With TASK on r2SCAN geometries, we obtain for rutile GeO2 (P42/mnm) with Sn/(Sn+Ge) = 2.08% (7.5×10²⁰ cm⁻³) (periodic array of neutral dopants, at the undoped r2SCAN lattice, no spin-orbit coupling) (remark: not checked against measurements) a conduction band velocity normalized to the undoped band's at the level one electron per dopant would reach (corrected for the dopant array's band folding) of 1, a retained spectral weight (unfolded conduction band, at the level for 1 electron/dopant) of 99 %, a projection of the conduction band onto Sn atoms at the Fermi energy for one electron per dopant atom of 0.8 % and a percentage contribution of the replaced atom to the undoped conduction band, at the level it would fill to if each dopant gave one electron of 1.2 %.
With LAK on r2SCAN geometries, we obtain for InAlP2 (P-4m2) with 3.12% of the P sites occupied by C (6.8×10²⁰ cm⁻³) (ordered alloy, periodic array of neutral dopants, at the undoped r2SCAN lattice, no spin-orbit coupling) (remark: not checked against measurements) a doped-to-undoped band velocity ratio at the Fermi surface, corrected for supercell band folding of 0.97, a spectral weight retained by the unfolded band at E_F of 97 %, a C contribution to the band at the Fermi level of 2.9 % and a fraction of the band on the replaced host atom prior to doping, at the Fermi surface of 2.4 %.
Calculations on HfS2, P-3m1 phase, with 5.56% of S replaced by N (1.7 × 10^21 cm^-3) (bulk layered crystal, periodic array of neutral dopants, at the undoped r2SCAN+rVV10 lattice, no spin-orbit coupling) with LAK on r2SCAN+rVV10 geometries (remark: not checked against measurements) yield a doped-to-undoped band velocity ratio at the Fermi surface, corrected for supercell band folding of 0.86, a spectral weight retained by the unfolded band at E_F of 91 %, a N contribution to the band at the Fermi level of 2.1 % and a fraction of the band on the replaced host atom prior to doping, at the Fermi surface of 5.1 %.
With TASK on r2SCAN geometries, we obtain for wurtzite CdS (P6₃mc) in which 1.39% of the S sites hold Cl, a dopant density of 2.8×10²⁰ cm⁻³ (periodic array of neutral dopants, at the undoped r2SCAN+rVV10 lattice, no spin-orbit coupling) (remark: not checked against measurements) a doped-to-undoped band velocity ratio at the Fermi surface, corrected for supercell band folding of 0.99, a spectral weight retained by the unfolded band at E_F of 98 %, a Cl contribution to the band at the Fermi level of 0.6 % and a fraction of the band on the replaced host atom prior to doping, at the Fermi surface of 0.6 %.
With r²SCAN, we obtain for BP (space group F-43m) doped with C to 2.7×10²¹ cm⁻³ (6.25% substitution of P) (periodic array of neutral dopants, at the undoped r2SCAN lattice, no spin-orbit coupling) (remark: not checked against measurements) a doped-to-undoped band velocity ratio at the Fermi surface, corrected for supercell band folding of 0.99, a spectral weight retained by the unfolded band at E_F of 98 %, a C contribution to the band at the Fermi level of 4.2 % and a fraction of the band on the replaced host atom prior to doping, at the Fermi surface of 3.6 %.
With r²SCAN, we obtain for zinc-doped InSb (F-43m) with a dopant concentration of 4.5×10²⁰ atoms/cm³ (3.12% of the indium replaced) (periodic array of neutral dopants, at the undoped r2SCAN+rVV10 lattice, no spin-orbit coupling) (remark: not checked against measurements) a doped-to-undoped band velocity ratio at the Fermi surface, corrected for supercell band folding of 0.99, a spectral weight retained by the unfolded band at E_F of 99 %, a Zn contribution to the band at the Fermi level of 0.9 % and a fraction of the band on the replaced host atom prior to doping, at the Fermi surface of 0.7 %.
Calculations on N-doped 2H-MoS2 (P63/mmc) with 2.08% of S sites substituted (7.7×10²⁰ cm⁻³) (bulk layered crystal, periodic array of neutral dopants, at the undoped r2SCAN+rVV10 lattice, no spin-orbit coupling) with TASK on r2SCAN+rVV10 geometries (remark: not checked against measurements; the mass is rough, as the band is strongly mixed) yield a doped-to-undoped band velocity ratio at the Fermi surface, corrected for supercell band folding of 0.88.
With HSE06 on r2SCAN geometries, we obtain for GaN (P63mc) at a doping level of 1.2×10²¹ cm⁻³ (2.78% substitution of N by Bi) (periodic array of neutral dopants, at the undoped r2SCAN lattice, no spin-orbit coupling) (remark: not checked against measurements) a conduction band velocity normalized to the undoped band's at the level one electron per dopant would reach (corrected for the dopant array's band folding) of 0.98, a retained spectral weight (unfolded conduction band, at the level for 1 electron/dopant) of 87 %, a projection of the conduction band onto Bi atoms at the Fermi energy for one electron per dopant atom of 0.8 % and a percentage contribution of the replaced atom to the undoped conduction band, at the level it would fill to if each dopant gave one electron of 1.8 %.
With LAK on r2SCAN geometries, we obtain for Si-substituted cubic SrTiO3 (Pm-3m) ([Si] = 2.1×10²¹ cm⁻³, 12.5% of Ti sites) (periodic array of neutral dopants, at the undoped r2SCAN lattice, no spin-orbit coupling) (remark: not checked against measurements) a conduction band velocity normalized to the undoped band's at the level one electron per dopant would reach (corrected for the dopant array's band folding) of 0.93, a retained spectral weight (unfolded conduction band, at the level for 1 electron/dopant) of 89 %, a projection of the conduction band onto Si atoms at the Fermi energy for one electron per dopant atom of 0.1 % and a percentage contribution of the replaced atom to the undoped conduction band, at the level it would fill to if each dopant gave one electron of 12 %.
With LAK on r2SCAN geometries, we obtain for chlorine-doped ZnSe (F-43m) with a dopant concentration of 6.9×10²⁰ atoms/cm³ (3.12% of the selenium replaced) (periodic array of neutral dopants, at the undoped r2SCAN lattice, no spin-orbit coupling) (remark: not checked against measurements) a doped-to-undoped band velocity ratio at the Fermi surface, corrected for supercell band folding of 0.96, a spectral weight retained by the unfolded band at E_F of 85 %, a Cl contribution to the band at the Fermi level of 3.5 % and a fraction of the band on the replaced host atom prior to doping, at the Fermi surface of 1.7 %.
Calculations on scandium-doped InSb (F-43m) with a dopant concentration of 4.5×10²⁰ atoms/cm³ (3.12% of the indium replaced) (periodic array of neutral dopants, at the undoped r2SCAN+rVV10 lattice, no spin-orbit coupling) with r²SCAN (remark: not checked against measurements) yield a conduction band velocity normalized to the undoped band's at the level one electron per dopant would reach (corrected for the dopant array's band folding) of 0.90, a retained spectral weight (unfolded conduction band, at the level for 1 electron/dopant) of 91 %, a projection of the conduction band onto Sc atoms at the Fermi energy for one electron per dopant atom of 6.9 % and a percentage contribution of the replaced atom to the undoped conduction band, at the level it would fill to if each dopant gave one electron of 1.7 %.
Calculations on Br_Se-substituted γ-InSe (R3m) at an Br fraction of 3.12% on the Se site, 5.3×10²⁰ cm⁻³ (bulk layered crystal, periodic array of neutral dopants, site beside 3 In (in its layer's upper half, along z), at the undoped r2SCAN+rVV10 lattice, site symmetry 3m, no spin-orbit coupling) with HSE06 on r2SCAN+rVV10 geometries (remark: not checked against measurements; another form is close in energy, and other methods may prefer it) yield a doped-to-undoped band velocity ratio at the Fermi surface, corrected for supercell band folding of 0.98, a spectral weight retained by the unfolded band at E_F of 97 %, a Br contribution to the band at the Fermi level of 3.1 % and a fraction of the band on the replaced host atom prior to doping, at the Fermi surface of 1.2 %.